- La2Y2O4TeSe (Amm2), -1% biaxial strain in the (001) plane: r2SCAN+SOC computed Eg 2.48 eV
- trigonal MgYAu2Cd2 (P-3m1): r2SCAN+rVV10 mean density of states in a window of roughly ±0.2 eV centred on EF 0.440 states/eV per atom
- trigonal InAl3P3Bi (P3m1), under 3 GPa: DFT-PBEsol minimum optical phonon frequency ω_min at the Γ point (imaginary modes negative) 30.81 cm⁻¹
- cubic HfRe (Pm-3m): DFT-r2SCAN mean density of states in a window of roughly ±0.2 eV centred on EF 0.730 states/eV per atom, average Fermi velocity 6.702 10⁵ m/s, Drude plasma energy ħω_p averaged over directions 7.616 eV, orientationally averaged ρλ figure of merit 6.981 10⁻¹⁶ Ω m²